DFT results

Task: estimate the r²SCAN result for B20 FeGe (space group P213) (remark: With all its spins parallel, the crystal lies 16 meV per spin above this order in r2SCAN, which is far more than in the model. So its spins don't follow the model, and none of these values can be relied on).
Answer: average spin moment per Fe atom including induced moments 2 μ_B

Q: What does r²SCAN give for Al<sub>4</sub>CoY (space group Pmma)?
A: The L* is 78, the a* (CIELAB colour) is 4, the CIELAB b* is 0.00 and the C* is 4.

Task: estimate the r²SCAN result for BaSnF4 (space group Cmcm).
Answer: number of 5p electrons per barium atom in filled states 5.9, occupied Ba 5p band centre relative to the VBM -10.17 eV, number of 5s electrons per tin atom in filled states 1.7, occupied Sn 5s band centre relative to the VBM -3.05 eV, number of 5p electrons per tin atom in filled states 0.9 and occupied Sn 5p band centre relative to the VBM -2.83 eV

Q: What does r²SCAN+rVV10 give for HgAc<sub>2</sub>O<sub>2</sub> (space group I4/mmm)?
A: The principal EFG component V<sub>zz</sub> at the Ac site is 8.48 ×10²¹ V/m², the EFG asymmetry parameter η at the Ac site is 0.00, the principal EFG component V<sub>zz</sub> at the O site is 0.59 ×10²¹ V/m², the EFG asymmetry parameter η at the O site is 0.00, the absolute value of eQV_zz/h at the oxygen nucleus is 0.364 MHz and the maximum oxygen nuclear quadrupole resonance (NQR) frequency is 0.109 MHz.

Task: estimate the r²SCAN+rVV10 result for Na2TbAcSe4 (space group P2/m).
Answer: electron DOS effective mass 0.66 m_e, effective density of states for electrons at T = 300 K 1.4e+19 cm^-3, energy separation to the next conduction band 0.13 eV, hole effective mass m<sub>h</sub>* 1.3 m_e, DOS effective mass m*<sub>DOS</sub> (holes) 3.7 m_e and effective density of states at the valence band edge at 300 K 1.8e+20 cm^-3

Task: estimate the r²SCAN result for CuMn4InSe8 (space group F-43m).
Answer: mean atoms-in-molecules (AIM) basin volume for Cu 15.8 Å³, mean atoms-in-molecules (AIM) basin volume for In 20.8 Å³, mean atoms-in-molecules (AIM) basin volume for Mn 11.4 Å³ and mean atoms-in-molecules (AIM) basin volume for Se 28.6 Å³

Task: estimate the r²SCAN+rVV10 result for LaBaSe<sub>2</sub> (space group R-3m).
Answer: imaginary part of the interband dielectric function at 3 eV 0.34 and imaginary part of the interband dielectric function at 5 eV 6.6

Q: What does r²SCAN give for VPt3Zn2 (space group P4/mmm)?
A: The stiffness matrix element C<sub>11</sub> is 349 GPa, the stiffness matrix element C<sub>12</sub> is 86.9 GPa, the stiffness matrix element C<sub>13</sub> is 168 GPa, the stiffness matrix element C<sub>33</sub> is 266 GPa, the stiffness matrix element C<sub>44</sub> is 102 GPa and the stiffness matrix element C<sub>66</sub> is 69.3 GPa.

Task: estimate the HSE06 result for tetragonal KPb2RbTl2 (space group P4mm).
Answer: calculated energy band gap 0.0 eV

Task: estimate the r²SCAN result for Zn<sub>3</sub>Pd<sub>4</sub>MgSr<sub>2</sub> (space group P-4m2).
Answer: B<sub>0</sub> 76 GPa

Q: What does r²SCAN give for Sn<sub>3</sub>Ga<sub>2</sub>In<sub>3</sub> (space group Immm)?
A: The free-carrier plasma energy without interband screening is 8.72 eV, the minimum unscreened plasma energy over polarizations is 8.33 eV, the lowest-energy plasmon is 12.43 eV, the localized surface plasmon resonance quality factor −ε<sub>1</sub>/ε<sub>2</sub> at 633 nm is 1.8, the opaque-surface solar absorptance α<sub>sol</sub> is 11 % and the luminous transmittance of a 10 nm thick film is 10 %.

Task: estimate the r²SCAN+U result for CrCePb<sub>2</sub>O<sub>6</sub> (space group P2<sub>1</sub>/c).
Answer: NN Cr–O separation 1.89 Å, NN Ce–O separation 2.23 Å and NN Pb–O separation 2.43 Å

Task: estimate the r²SCAN+U+rVV10 result for C<sub>2</sub>H<sub>7</sub>MnO<sub>8</sub>P (space group P2<sub>1</sub>/c).
Answer: NN H–O separation 0.98 Å, NN H–C separation 1.10 Å, NN C–O separation 1.25 Å, NN P–O separation 1.50 Å and NN Mn–O separation 2.07 Å

Task: estimate the r²SCAN result for Ir<sub>2</sub>MoTa (space group I4/mmm).
Answer: volume-normalized absorption cross section of a small nanosphere in water (400–700 nm) 8.8 μm²/μm³ and volume-normalized absorption cross section of a small nanosphere in water (700–1350 nm) 5.5 μm²/μm³

Q: What does r²SCAN+rVV10 give for RbKMoSe4 (space group P21/m)?
A: The calculated lowest direct bandgap is 1.29 eV.

Task: estimate the r²SCAN result for Rh<sub>4</sub>LaBa (space group F-43m).
Answer: plasma frequency ω<sub>p</sub> 4.08 eV, √⟨v_F²⟩ 4.24 ×10⁵ m/s and resistivity–mean free path product (ρλ) 13.5 ×10⁻¹⁶ Ω m²

Task: estimate the r²SCAN result for AuPd<sub>2</sub>Sr<sub>4</sub> (space group Cm).
Answer: B<sub>0</sub> 33 GPa

Task: estimate the r²SCAN result for Heusler TiCo<sub>2</sub>Si.
Answer: L* 74, a* (CIELAB colour) -1, CIELAB b* -9 and C* 9

Q: What does r²SCAN+U give for V<sub>4</sub>OF<sub>11</sub> (space group P1)?
A: The average V Bader charge is 2.20 e, the average O Bader charge is -0.90 e and the average F Bader charge is -0.72 e.

Q: What does r²SCAN give for LiYbCu2P2 (space group P-3m1)?
A: The number of 5d electrons per ytterbium atom in filled states is 2.2, the number of 4f electrons per ytterbium atom in filled states is 13.5, the Yb 4f-band center vs. E<sub>F</sub> (occupied states) is -0.75 eV, the number of 3d electrons per copper atom in filled states is 9.7, the Cu 3d-band center vs. E<sub>F</sub> (occupied states) is -3.26 eV and the number of 3p electrons per phosphorus atom in filled states is 4.2.

Task: estimate the r²SCAN result for InRh<sub>3</sub>Y<sub>2</sub> (space group P-3m1).
Answer: real permittivity ε′ at 633 nm -4.0 and imaginary part of the dielectric function at 633 nm 13

Task: estimate the r²SCAN+rVV10 result for Ca<sub>4</sub>SbBr<sub>5</sub> (space group C2/m).
Answer: number of 5s electrons per antimony atom in filled states 1.7, occupied Sb 5s band centre relative to the VBM -8.27 eV, number of 5p electrons per antimony atom in filled states 5.1, occupied Sb 5p band centre relative to the VBM -1.16 eV, number of 4p electrons per bromine atom in filled states 5.7 and occupied Br 4p band centre relative to the VBM -4.24 eV

Task: estimate the r²SCAN result for CoFeHfB<sub>2</sub> (space group I-4m2).
Answer: magnetization M 0.6 μ_B/atom

Task: estimate the r²SCAN result for Na<sub>2</sub>OsO<sub>7</sub> (space group P2<sub>1</sub>).
Answer: m<sub>h</sub>* along c 7.1 m_e